DFT results

CH2CH2OH adsorbed on the Cu(111) surface was studied in rev-vdW-DF2, where its shortest interfacial C–Cu bond, adsorbate C to surface Cu equals 2.02 Å, its shortest interfacial O–Cu bond, adsorbate O to surface Cu equals 2.14 Å, its maximum C–H bond distance in the adsorbate equals 1.11 Å, its adsorbate C–C bond length equals 1.50 Å, its d_C–O of the adsorbed species equals 1.46 Å and its d_O–H of the adsorbed species equals 0.98 Å.